First-principles data

- transition state of the gas-phase protolysis ScCp3 + N2H4 → Sc(NH2NH)Cp2 + CpH, elementary reaction 2 of 2 in the spin-singlet route: ωB97X-D3(BJ) d(Sc–C) for the bond broken by the reaction 4.46 Å, Mayer bond index of the Sc-C bond that the reaction cleaves 0.00, d(H–N) for the bond broken by the reaction 1.34 Å, Mayer bond index of the H-N bond that the reaction cleaves 0.34, separation of the scandium and nitrogen atoms between which the reaction forms a bond 2.14 Å, bond order (Mayer) of the Sc–N bond formed on going from reactants to products 1.16